First-principles data

C1 Mo1 N1 Nb1 (P3m1), W(Nb), 1 in every 9 substituted
functional: WC
electronic density of states near the Fermi level (within about 0.4 eV): 0.307 states/eV per atom

Br1 P1 V1 (P6_3mc)
functional: LDA
maximum local spin moment: 0.131 Bohr magnetons

C2 Ge1 Si3 (Imm2)
functional: r2SCAN
electronic density of states near the Fermi level (within about 0.4 eV): 0.120 states/eV per atom

rutile TiO2 (P42/mnm), (100) surface, 9.3 Å film
functional: PBE
surface energy σ: 0.58 J/m2
lab value: TiO2 (rutile, P42/mnm): mean surface energy = 2.2 J/m² (anhydrous surface)

(11-20)-oriented Mg1 S2 Se2 Zn3 surface (P3m1), 5.9 Å thick layer
functional: MACE-MPA-0 (machine-learned potential)
surface energy σ: 0.33 J/m2

(110)-oriented tetragonal lanthanum carbide surface (I4/mmm), 14.0 Å thick layer
functional: PBE
average nearest-neighbor distance ⟨d_NN⟩: 1.744 angstrom
distance between the top and bottom atomic planes of the slab: 11.24 angstrom
shortest interatomic distance d_min: 1.288 angstrom

Be1 S4 Zn3 (R3m), V(Zn)⁰ (site 2 of 3), 32-atom supercell, elemental reference states
functional: PBEsol
ΔE_f: 3.85 eV

(11-20)-oriented As1 Ga2 P1 surface (P3m1), 7.8 Å thick layer
functional: PBEsol
ionization potential: 5.37 eV

Ca1 In2 Si2 (P4mm), La(Ca), La doping level: 25%
functional: PBEsol
cell parameter a: 4.404 angstrom
unit cell dimension c: 7.064 angstrom
average distance from the dopant site to its 9 nearest neighbors: 3.250 angstrom
relative variation of the volume per atom: 0.903 %

(100)-oriented Ge4 Ta1 W1 surface (Cmmm), 7.1 Å thick layer
functional: WC
remark: doubtful: it includes the strain energy of another functional's geometry
surface energy σ: 1.98 J/m2

S2 Se4 Sn3 (C2/m), 2D sheet, number of layers: 2
functional: PBE+D3(BJ)
cleavage energy E_cl: 0.35 J/m2

(100)-oriented alpha-zirconium monosilicide surface, 10.5 Å thick layer
functional: PBE
work function Φ: 2.68 eV